Calculated properties

A (10-10)-oriented surface of BaCu2Si (#194) (film thickness 3.6 Å) was studied in DFT (r2SCAN) (remark: doubtful), where its work function equals 3.01 eV.
Within MACE-MPA-0 (machine-learned potential), the (010) surface of Y3GaSe2 (Immm) (14.4 Å film) is found to have a surface energy of 0.72 J/m².
Within DFT (r2SCAN), neutral oxygen at an interstitial site in Ti3RuPd4 (#123) (relative to the pure elements, supercell of 32 atoms) is found to have a formation energy of -2.04 eV.
B substituting for C in V4AlC2 (Cmcm) (1 in 12) was studied in r2SCAN+SOC (remark: doubtful: it includes the strain energy of another functional's geometry), where its substitution energy equals 0.66 eV.